DFT results

With PET-OMat-S (machine-learned potential), we obtain for Nb4Si4Bi3Sb [I4mm, no. 107] an incompressibility of 113 GPa.
With r2SCAN+D3(BJ)-ATM, we obtain for the (100) surface of Cd2Zn3Se5 [I-4m2] (6.1 Å film) (remark: doubtful: it includes the strain energy of another functional's geometry) a surface energy of 0.52 J/m².